Computed values

## FeNi<sub>9</sub>Zn<sub>2</sub> (P4/mmm, No. 123), pressure: 7.5 GPa
DFT (PBEsol) results
D(E) averaged from about 0.4 eV below to about 0.4 eV above E<sub>F</sub>: 1.034 states/eV per atom
spin polarization around the Fermi energy: -30.60 %
highest spin magnetic moment among all atomic sites: 2.562 Bohr magnetons

## Ba<sub>2</sub>SrWS<sub>6</sub> (C2/m, No. 12)
SG4 results
electron effective mass: 0.35 mₑ

## C<sub>16</sub>H<sub>16</sub>N<sub>2</sub>S<sub>4</sub> (P-1, No. 2), pressure: 2 GPa
rVV10 results
remark: doubtful
reciprocal of the direction-averaged inverse hole effective mass: 3.833 mₑ

## Mg<sub>4</sub>Pd<sub>3</sub>Zn (R-3m, No. 166)
PET-MAD-S 1.6 (machine-learned potential) results
C<sub>44</sub>: 26.67 GPa
Poisson's ratio (Voigt–Reuss–Hill average): 0.345
speed of sound (longitudinal, polycrystalline): 4.360 km s⁻¹
v<sub>t</sub> (polycrystal): 2.119 km s⁻¹
Debye temperature from elastic constants: 281.4 K